Computed values

According to DFT (r2SCAN), rhombohedral Ga$_{4}$PdRh$_{2}$Y (space group #166) has an ε$_{2}$^inter(0.5 eV) of 58, an ε$_{2}$^inter(0.75 eV) of 55, an ε$_{2}$^inter(1 eV) of 43, an ε$_{2}$^inter(1.25 eV) of 29, an ε$_{2}$^inter(1.5 eV) of 18 and an ε$_{2}$^inter(2 eV) of 14.
At the DFT (r2SCAN) level, rhombohedral KLi$_{6}$O$_{6}$Zr (space group #166) shows an ε$_{2}$^inter(3 eV) of 0.30 and an ε$_{2}$^inter(5 eV) of 0.00.
At the DFT (r2SCAN) level, tetragonal Ag$_{3}$Al$_{4}$Ca$_{2}$Sn (space group #115) shows an ε$_{2}$^inter(3 eV) of 14 and an ε$_{2}$^inter(5 eV) of 4.7.
According to DFT (r2SCAN), tetragonal BaPd$_{2}$SbSn (space group #129) has an ε$_{2}$^inter(0.5 eV) of 55, an ε$_{2}$^inter(0.75 eV) of 33, an ε$_{2}$^inter(1 eV) of 24, an ε$_{2}$^inter(1.25 eV) of 18, an ε$_{2}$^inter(1.5 eV) of 16 and an ε$_{2}$^inter(2 eV) of 8.2.
At the DFT (r2SCAN) level, Hf3AuC (space group Cmcm) shows an ε$_{2}$^inter(0.5 eV) of 45, an ε$_{2}$^inter(0.75 eV) of 40, an ε$_{2}$^inter(1 eV) of 27, an ε$_{2}$^inter(1.25 eV) of 27, an ε$_{2}$^inter(1.5 eV) of 24 and an ε$_{2}$^inter(2 eV) of 17.
According to DFT (r2SCAN), Ag5As (space group Cm) has an ε$_{2}$^inter(3 eV) of 7.3 and an ε$_{2}$^inter(5 eV) of 4.7.
According to DFT (r2SCAN), hexagonal InMgPd$_{6}$ (space group #187) has an ε$_{2}$^inter(0.5 eV) of 83, an ε$_{2}$^inter(0.75 eV) of 43, an ε$_{2}$^inter(1 eV) of 27, an ε$_{2}$^inter(1.25 eV) of 25, an ε$_{2}$^inter(1.5 eV) of 23 and an ε$_{2}$^inter(2 eV) of 19.
According to DFT (r2SCAN), tetragonal AlCrHf$_{2}$ (space group #123) has an ε$_{2}$^inter(3 eV) of 27 and an ε$_{2}$^inter(5 eV) of 9.5.